Calculated properties

LAK gives a Mn-on-Si substitution in ditantalum silicide (Ta2Si) (I4/mcm) (1 in 8) (remark: doubtful: it includes the strain energy of another functional's geometry) a substitutional energy of 1.86 eV.
DFT (r2SCAN) predicts that a Sn-on-Ge substitution (site 2 of 3) in titanium niobium germanide Ti3Nb3Ge4 (C2) (1 in 12) has a substitutional energy of 1.55 eV.
SCAN+rVV10 gives a Si-on-As substitution in tantalum arsenide (TaAs) (I4_1md) (1 in 18) (remark: doubtful: it includes the strain energy of another functional's geometry) a substitutional energy of 0.67 eV.
DFT-LDA predicts that a S-on-P substitution (site 1 of 4) in ordered InP0.5As0.5 (R3m) (1 in 12) (remark: doubtful: it includes the strain energy of another functional's geometry) has a substitutional energy of -0.15 eV.
r2SCAN+SOC predicts that a C-on-N substitution (site 1 of 3) in Al2In2N3P (Pm) (1 in 12) (remark: doubtful: it includes the strain energy of another functional's geometry) has a substitutional energy of 2.19 eV.
DFT (r2SCAN) gives a Pd-on-Au substitution in Sr-Au-Zn compound Sr2AuZn5 (P2_1/m) (1 in 4) a substitutional energy of 0.27 eV.
DFT-LDA gives a Hg-on-Zn substitution (site 1 of 3) in ordered Mg0.25Zn0.75S (Cm) (1 in 12) (remark: doubtful: it includes the strain energy of another functional's geometry) a substitutional energy of 1.38 eV.
DFT (PBEsol) gives a Br-on-F substitution (6-fold site) in rubidium palladium fluoride Rb2PdF5 (P4/mmm) (1 in 20) a substitutional energy of 2.10 eV.
DFT (PBEsol) predicts that Mo substituting for Nb (site 1 of 2) in Ti5Nb3N8 (P-1) (1 in 6) has a substitutional energy of 1.71 eV.
hybrid DFT (HSE06) predicts that a C-on-O substitution in scandium tin oxide Sc3SnO (Pm-3m) (1 in 8) has a substitutional energy of 2.94 eV.
SevenNet-l3i5 (machine-learned potential) predicts that an As-on-Pd substitution in FeSi-type AlPd (1 in 16) has a substitutional energy of 2.14 eV.
hybrid DFT (HSE06) predicts that a S-on-Te substitution (next to 3 La, 1 Sc and 2 Y) in lanthanum yttrium scandium telluride La3Y2ScTe6 (P-1) (1 in 18) has a substitutional energy of -1.20 eV.
r2SCAN+SOC gives a Ge-on-Si substitution in palladium silicide Pd13Si2 (P-1) (1 in 4) (remark: doubtful: it includes the strain energy of another functional's geometry) a substitutional energy of 0.63 eV.
r2SCAN+D3(BJ) gives a B-on-Al substitution (site 2 of 4) in indium gallium aluminum arsenide InGaAl4As6 (Pm) (1 in 16) (remark: doubtful: it includes the strain energy of another functional's geometry) a substitutional energy of 2.19 eV.
DFT (PBEsol) gives a Ti-on-Hf substitution in hafnium tantalum vanadium germanide HfTaV2Ge2 (P4mm) (1 in 4) a substitutional energy of 0.14 eV.
DFT (PBEsol) gives a Bi-on-Y substitution in pyrochlore O7V2Y2 (1 in 8) a substitutional energy of 6.21 eV.
DFT (PBEsol) predicts that a Fe-on-Mo substitution in A15 Mo3Pt (1 in 24) has a substitutional energy of 0.42 eV.
PET-OMat-S+D3(BJ) (machine-learned potential) gives a Cd-on-Zn substitution in GeO8SnZn4 (I-4m2) (1 in 8) a substitutional energy of 0.98 eV.
DFT-LDA predicts that a Lu-on-Ag substitution in chalcopyrite silver gallium telluride (1 in 8) (remark: doubtful: it includes the strain energy of another functional's geometry) has a substitutional energy of -0.26 eV.
hybrid DFT (HSE06) predicts that a B-on-C substitution (4-fold site) in Al2C5Si2Zr2 (R-3m) (1 in 15) has a substitutional energy of 1.65 eV.
MS1 predicts that Ag substituting for In in Pt9ZnIn2 (P4/mmm) (1 in 4) (remark: doubtful: it includes the strain energy of another functional's geometry) has a substitutional energy of 1.95 eV.
hybrid DFT (HSE06) predicts that In substituting for Bi (site 4 of 4) in Bi8Te3 (C2/m) (1 in 24) (remark: doubtful: it includes the strain energy of another functional's geometry) has a substitutional energy of 0.51 eV.
PET-OMat-S (machine-learned potential) predicts that a Cs-on-K substitution (12-fold site) in K-Na-Tl compound K8Na3Tl13 (R-3m) (1 in 8) has a substitutional energy of 0.20 eV.
DFT (r2SCAN) gives a Se-on-Sb substitution (next to 1 Al and 3 In) in AlAs4In5Sb2 (P1) (1 in 4) (remark: doubtful) a substitutional energy of -0.37 eV.